{"compound": "3C-SiC", "space_group": "F-43m", "system": "interstitial Ni, charge +1, 1 unpaired electron, no free-carrier scattering, 1e20 defects/cm³, 300 K, relaxation-time approximation", "method": "PBEsol (partly with r2SCAN force constants) + T-matrix and Boltzmann transport", "remark": "the same calculation in r2SCAN missed its lab check on dopants that give free carriers; the defect's scattering is probably a little low; leaves out scattering by the defect's spin or reorientation; may not be converged in the phonon mesh; sensitive to a small gap between the defect's levels", "cut-off frequency below which phonon modes account for 50% of the lattice heat conduction [THz]": 2.3, "phonon mean-free-path threshold below which 50% of heat conduction occurs [nm]": 1100}